Compound & Symmetry & Theory & Remark & Formation energy [eV per atom] \\
\hline
PdSnZr & No. 194 & PET-OMAD-S (machine-learned potential) & - & -0.76 \\
AlInN$_{4}$Sc$_{2}$ & No. 156 & PET-OMAD-S (machine-learned potential) & - & -1.20 \\
SSn$_{3}$Te$_{5}$ & No. 156 & hybrid DFT (HSE06) & doubtful: it includes the strain energy of another functional's geometry & -0.03 \\
CIrV$_{2}$ & No. 160 & DFT (r2SCAN) & - & -0.63 \\
Cl$_{2}$Tl$_{2}$Zn & No. 139 & DFT-PBEsol & - & -0.45 \\
NbSe$_{8}$TaY$_{2}$ & No. 5 & PET-OMAD-S (machine-learned potential) & - & -1.11 \\
AlBa$_{3}$Ga$_{2}$La$_{3}$Si$_{3}$ & No. 5 & PET-OMat-S (machine-learned potential) & - & -0.46 \\
Ag$_{2}$S$_{2}$SiTe$_{2}$Zn & No. 5 & MACE-MPA-0 (machine-learned potential) & - & -0.31 \\
Fe4TiSi3 & P4/mmm & r²SCAN-L & - & -0.47 \\
NaCaLaCl6 & P3 & vdW-DF & - & -2.79 \\
MoSi$_{6}$TaZr & No. 3 & BLYP & - & -0.15 \\
Al$_{2}$GaPd$_{2}$ & No. 164 & DFT-PBEsol & - & -0.71 \\